First-principles data

## HgO (I4/mmm)
HSE06 results
computed E_g: 0.00 eV
lab value: HgO (montroydite, Pnma): band gap 1.9 eV

## CdPbSe₂ (C2/m, monoclinic)
HSE06 results
computed E_g: 0.64 eV